* Si/Ti-terminated (131) surface of C54-type TiSi2 containing one As-on-Ti point defect 0.6 Å deep, shortest axis a, longest axis c, arsenic relaxes out of the lattice site: rev-vdW-DF2 (remark: this method missed its lab check on pure metals; metastable, as the impurity lies lower away from the site) substitution energy E_sub with AsH3 gas minus 3/2 H2 as the As reservoir and solid Ti as the Ti reservoir 1.29 eV, energy of segregation from the corresponding site 4.6 Å deep to this site (negative if favorable) -1.80 eV